DFT results

* Ga$_2$Hf$_3$Sb in Pbcm, (110)-oriented surface, Sb-terminated, with Hf beneath: r²SCAN surface energy 1.66 J/m2
* KSi$_2$P$_3$ in C2/c, (11-1)-oriented surface, Si-terminated, with 2 P and 2 P beneath: r²SCAN surface energy 0.63 J/m2
* MoRu3 in P63/mmc, (10-11) surface, ending in 2 Ru over MoRu: r²SCAN surface energy 3.07 J/m2
* C$_8$H$_{12}$Cu$_2$O$_8$P$_2$ in P2$_1$/c, (011)-oriented surface, terminated by half a plane of H, with 3 H beneath: r²SCAN+rVV10 surface energy 0.40 J/m2
* ferruccite (NaBF4) in Cmcm, (010) surface, ending in 2 F over NaB: r²SCAN surface energy 0.17 J/m2
* GaNiEr in Pnma, (100)-oriented surface, Er-terminated, with Ga beneath: r²SCAN surface energy 1.57 J/m2
* α-WNbLiO$_6$, (100)-oriented surface, terminated by 3 O, with LiNbW beneath: r²SCAN surface energy 0.86 J/m2
* Sr3Ga3TaSi2O14 in P321, (10-10) surface, ending in O over Sr: r²SCAN surface energy 1.04 J/m2
* Tl$_2$Cd$_3$Sb$_3$ in C2/m, (010)-oriented surface, Tl2Cd3Sb3-terminated, with Tl2Cd3Sb3 beneath: r²SCAN+rVV10 surface energy 0.52 J/m2
* Sc$_3$SbO$_7$ in C222$_1$, (011)-oriented surface, terminated by 3 O, with O beneath: r²SCAN surface energy 0.89 J/m2
* KAuI$_4$O$_{12}$ in C2, (100)-oriented surface, terminated by half a plane of O, with half a plane of O and I beneath: r²SCAN surface energy 0.36 J/m2
* Mg3CdSe4 in P-43m, (210) surface, ending in half a plane of MgCd over 2 Se: r²SCAN+rVV10 surface energy 0.81 J/m2
* HfSc$_5$N$_4$ in C2/m, (100)-oriented surface, Sc$_2$N-terminated, with ScHfN$_2$ beneath: r²SCAN surface energy 1.21 J/m2
* MoUC$_2$ in Pnma, (001)-oriented surface, C-terminated, with U beneath: r²SCAN surface energy 2.78 J/m2
* TiAsSe in Immm, (011)-oriented surface, Se-terminated, with As beneath: r²SCAN surface energy 0.46 J/m2
* SmCuO2 in R-3m, (11-20) surface, ending in SmCuO2 over SmCuO2: r²SCAN surface energy 1.05 J/m2
* GaYO$_3$ in C2/c, (001)-oriented surface, O-terminated, with O and O beneath: r²SCAN surface energy 1.22 J/m2
* SbO$_2$ in Pnna, (010)-oriented surface, terminated by half a plane of Sb, with O beneath: r²SCAN surface energy 0.49 J/m2
* NbVO5 in Pnma, (011) surface, ending in O over half a plane of O and V: r²SCAN surface energy 0.59 J/m2
* HoH2 in Fm-3m, (110) surface, ending in half a plane of HoH2 over HoH2: r²SCAN surface energy 1.19 J/m2
* Sc7C5 in C2/m, (101) surface, ending in Sc over Sc and Sc: r²SCAN surface energy 0.94 J/m2
* AuCdCsS$_2$ in Cmme, (111)-oriented surface, terminated by half a plane of Cs, with half a plane of Au, half a plane of Cs and Cd beneath: r²SCAN+rVV10 surface energy 0.54 J/m2
* Au$_2$Ca in Imma, (101)-oriented surface, Ca-terminated, with 2 Au beneath: r²SCAN surface energy 0.99 J/m2
* MgBF$_5$ in C2/c, (110)-oriented surface, terminated by half a plane of F, with B, half a plane of F and 2 F beneath: r²SCAN surface energy 0.28 J/m2